Au₂AgIn (space group I4/mmm) by r²SCAN -> computed band gap 0.00 eV
C₇H₁₄ClNO₆ (space group P1̄) by r²SCAN+rVV10 -> hole mass (at 2° from a) 9.6 m_e
Ti5MoGa3 (space group P63/mcm) by r²SCAN -> resistivity times mean free path along worst axis 35.4 ×10⁻¹⁶ Ω m², spin polarisation of current 2 %
C₉H₉ClCuN₅ (space group P1̄) by r²SCAN+rVV10 -> bulk over shear modulus 2.29, longitudinal sound speed 4.27 km/s, transverse sound speed 2.24 km/s, mean sound speed 2.51 km/s, Debye temperature 345 K, minimum lattice thermal conductivity 1.0 W/(m K)